First-principles data

* RuPtGa2 (P4/mmm): r2SCAN Ru 4d projected DOS at the Fermi level (states/eV per Ru atom) 0.49, Pt 5d projected DOS at the Fermi level (states/eV per Pt atom) 0.11, Ga 4s projected DOS at the Fermi level (states/eV per Ga atom) 0.062, Ga 4p projected DOS at the Fermi level (states/eV per Ga atom) 0.10
* SnRhBa (C2/m): r2SCAN Ba 5d projected DOS at the Fermi level (states/eV per Ba atom) 0.22, Rh 4d projected DOS at the Fermi level (states/eV per Rh atom) 0.47, Sn 5s projected DOS at the Fermi level (states/eV per Sn atom) 0.015, Sn 5p projected DOS at the Fermi level (states/eV per Sn atom) 0.48
* ordered Sb2Te1.5Se1.5 (Cm): GW (G0W0@HSE06) calculated bandgap 0.4 eV; vs experiment: Sb2Te1.5Se1.5 (alloy): optical gap = 0.09 eV (optical properties)
* C2H9N2O5PTi (P21/c): r²SCAN+U+rVV10 shifted to the HSE06 gap n at 589 nm along the indicatrix axis 43° from the crystallographic c axis 1.73, refractive index at 589 nm in a direction 32° from the a axis 1.76, index of refraction along b at a wavelength of 589 nm 1.90